DFT results

Crystal  Space group  Functional  net magnetic moment μ [Bohr magnetons per atom]
rhombohedral Eu<sub>4</sub>SeTe<sub>3</sub>  R-3m, #166  DFT (PBEsol)  3.49